DFT results

When TaNb₂W₃(101) surface [P4/mmm] (film 12.2 angstroms in thickness) is calculated with hybrid DFT (HSE06) (remark: doubtful: it includes the strain energy of another functional's geometry), the γ_surf is 3.48 J m⁻². We ran MACE-MPA-0 (machine-learned potential) on Fe₃CoNi₃ [R3m] (remark: without LO-TO splitting) and found that its highest optical phonon frequency at Γ is 260 cm⁻¹. We ran DFT (PBEsol) on barium-site lanthanum (6-fold site) in Ba₃Cr₂O₈ (barium chromate(V)) [R3̄m] (1-in-6 replacement) and found that its energy of substitution is -0.85 eV. When P substituting for S (site 3 of 3) in MgLa3AlS7 [P63] (1 in 14) is calculated with DD-r2SCANH, the calculated occupied-unoccupied gap is 1.790 eV, the total spin moment m_s of the cell is 1 μ_B and the largest atomic spin magnetic moment is 0.325 μ_B. When a neutral Hf-on-Ti antisite in Hf3Ti2In3 [P63/mcm] (32-atom cell, from the pure elements) is calculated with DFT (r2SCAN), the formation energy E_f is 0.14 eV. When a two-dimensional (2D) nanosheet of tungstenite (tungsten disulfide) [P6₃/mmc] (3 monolayers) is calculated with r2SCAN+D3(BJ), the cleavage energy is 0.49 J m⁻². When CoPtNi₂(100) surface [I4̄m2] (film 9.0 angstroms in thickness) is calculated with MACE-MPA-0 (machine-learned potential), the γ_surf is 2.26 J m⁻². When YNbN₂O(010) surface [Pmc2₁] (film 12.3 angstroms in thickness) is calculated with hybrid DFT (HSE06), the γ_surf is 0.84 J m⁻².